* PdPt5GeSi5 in P4mm, neutral point defect v_Si (site 3 of 5), 48-atom simulation cell: DFT (r2SCAN) mean outward displacement of first-shell atoms from the defect site 0.109 angstrom, largest displacement of a host atom 0.163 angstrom
* PtCo2Si6 in Immm, neutral point defect v_Si (9-fold site), 36-atom simulation cell: DFT (PBE) mean outward displacement of first-shell atoms from the defect site -0.011 angstrom, largest displacement of a host atom 0.051 angstrom
* In2ScN3 in Cmc21, neutral point defect v_N (site 1 of 3), 24-atom simulation cell: DFT (PBE) mean outward displacement of first-shell atoms from the defect site -0.049 angstrom, largest displacement of a host atom 0.135 angstrom
* SrZrAs2 in R-3m, neutral point defect Zr_Sr, 28-atom simulation cell: DFT (PBEsol) mean outward displacement of first-shell atoms from the defect site -0.173 angstrom, largest displacement of a host atom 0.175 angstrom
* CdZn4Se5 in Cm, neutral point defect v_Se (site 3 of 5), 30-atom simulation cell: DFT (PBEsol) mean outward displacement of first-shell atoms from the defect site -0.281 angstrom, largest displacement of a host atom 0.650 angstrom
* TaSi2C3 in P3m1, neutral point defect Ta_Si (site 4 of 4), 48-atom simulation cell: DFT (r2SCAN) mean outward displacement of first-shell atoms from the defect site 0.114 angstrom, largest displacement of a host atom 0.129 angstrom
* Ca3BN3 in P4/mmm, neutral point defect v_Ca (6-fold site), 28-atom simulation cell: DFT (PBE) mean outward displacement of first-shell atoms from the defect site 0.155 angstrom, largest displacement of a host atom 0.179 angstrom
* InGaAlSb3 in P1, neutral In vacancy (site 2 of 2), 24-atom cell: DFT (r2SCAN) mean outward displacement of first-shell atoms from the defect site -0.292 angstrom, largest displacement of a host atom 0.360 angstrom
* VMo3N4 in P-3m1, neutral point defect Va_N (next to 3 Mo and 3 V), 32-atom simulation cell: DFT (PBEsol) mean outward displacement of first-shell atoms from the defect site 0.036 angstrom, largest displacement of a host atom 0.073 angstrom
* InGaAl2N4 in I-4, neutral point defect In_Ga, 40-atom simulation cell: DFT (r2SCAN) mean outward displacement of first-shell atoms from the defect site 0.158 angstrom, largest displacement of a host atom 0.160 angstrom
* TiCu in P-6m2, neutral Cu vacancy, 36-atom cell: DFT (PBE) mean outward displacement of first-shell atoms from the defect site -0.048 angstrom, largest displacement of a host atom 0.212 angstrom
* ZrTiN2 in P-6m2, neutral point defect v_Zr, 36-atom simulation cell: DFT (PBEsol) mean outward displacement of first-shell atoms from the defect site 0.068 angstrom, largest displacement of a host atom 0.069 angstrom
* Sn2GeSi in R3m, neutral Ge vacancy, 28-atom cell: DFT (PBE) mean outward displacement of first-shell atoms from the defect site -0.507 angstrom, largest displacement of a host atom 2.156 angstrom
* Ag2Cu2Al in I4mm, neutral Cu vacancy (8-fold site), 25-atom cell: DFT (PBEsol) mean outward displacement of first-shell atoms from the defect site -0.182 angstrom, largest displacement of a host atom 0.256 angstrom
* MgSn2Br6 in P-31m, neutral Mg-on-Sn antisite, 27-atom cell: DFT (PBEsol) mean outward displacement of first-shell atoms from the defect site -0.249 angstrom, largest displacement of a host atom 0.250 angstrom
* rutile TiO2, neutral point defect v_O, 24-atom simulation cell: DFT (PBE) mean outward displacement of first-shell atoms from the defect site 0.329 angstrom, largest displacement of a host atom 0.394 angstrom
* tetragonal PbTiO3 in P4mm, neutral point defect Pb_Ti, 30-atom simulation cell: DFT (PBEsol) mean outward displacement of first-shell atoms from the defect site 0.154 angstrom, largest displacement of a host atom 0.238 angstrom
* W2AuAl5 in P4/mmm, neutral point defect Al_W (next to 8 Al and 4 Au), 32-atom simulation cell: DFT (PBE) mean outward displacement of first-shell atoms from the defect site 0.006 angstrom, largest displacement of a host atom 0.148 angstrom
* MoAsI in P63mc, neutral point defect I_As, 24-atom simulation cell: rev-vdW-DF2 mean outward displacement of first-shell atoms from the defect site 0.199 angstrom, largest displacement of a host atom 0.246 angstrom
* TiN in I4/mmm, neutral Ti vacancy, under +0.75% of biaxial strain in the (001) plane, 54-atom cell: DFT (PBEsol) mean outward displacement of first-shell atoms from the defect site 0.056 angstrom, largest displacement of a host atom 0.075 angstrom
* NaZnP in P4/nmm, neutral P vacancy, 24-atom cell: DFT (PBEsol) mean outward displacement of first-shell atoms from the defect site -0.108 angstrom, largest displacement of a host atom 0.113 angstrom
* 15R-SiC in R3m, neutral point defect Si_C (site 3 of 5), 40-atom simulation cell: DFT (LDA) mean outward displacement of first-shell atoms from the defect site 0.230 angstrom, largest displacement of a host atom 0.308 angstrom
* Y2Sc3AlN6 in C2/m, neutral N vacancy (site 1 of 2), 36-atom cell: DFT (PBE) mean outward displacement of first-shell atoms from the defect site 0.087 angstrom, largest displacement of a host atom 0.197 angstrom
* Lu3ScS4 in Pm-3m, neutral S vacancy (next to 6 Lu), 32-atom cell: DFT (r2SCAN) mean outward displacement of first-shell atoms from the defect site -0.076 angstrom, largest displacement of a host atom 0.076 angstrom
* In2GaAlN4 in P3m1, neutral point defect In_Ga, 32-atom simulation cell: DFT (PBEsol) mean outward displacement of first-shell atoms from the defect site 0.140 angstrom, largest displacement of a host atom 0.178 angstrom
* Pt5Au3 in I4/mmm, neutral point defect Pt_Au (next to 4 Au and 8 Pt), 32-atom simulation cell: DFT (PBE) mean outward displacement of first-shell atoms from the defect site -0.017 angstrom, largest displacement of a host atom 0.029 angstrom
* Sc2MgO4 in Fd-3m, neutral point defect v_Sc, 28-atom simulation cell: DFT (PBEsol) mean outward displacement of first-shell atoms from the defect site 0.232 angstrom, largest displacement of a host atom 0.259 angstrom
* Na6LiAgS4 in P-1, neutral point defect v_Na (4-fold site), 24-atom simulation cell: DFT (PBEsol) mean outward displacement of first-shell atoms from the defect site 0.276 angstrom, largest displacement of a host atom 0.760 angstrom
* Na4AuCuP2 in C2/m, neutral point defect v_P, 32-atom simulation cell: DFT (PBE) mean outward displacement of first-shell atoms from the defect site 0.023 angstrom, largest displacement of a host atom 0.198 angstrom
* WMoSe4 in P-6m2, neutral point defect v_Mo, -1.6% biaxial strain in the (0001) plane, 24-atom supercell: PBE+D3(BJ) mean outward displacement of first-shell atoms from the defect site -0.085 angstrom, largest displacement of a host atom 0.086 angstrom
* lacunar spinel GaTa4Se8, neutral point defect v_Se (4-fold site), 26-atom simulation cell: DFT (r2SCAN) mean outward displacement of first-shell atoms from the defect site -0.059 angstrom, largest displacement of a host atom 0.666 angstrom
* Hg2MgTe3 in P3m1, neutral point defect v_Te (next to 4 Hg), 24-atom simulation cell: DFT (PBEsol) mean outward displacement of first-shell atoms from the defect site -0.565 angstrom, largest displacement of a host atom 3.715 angstrom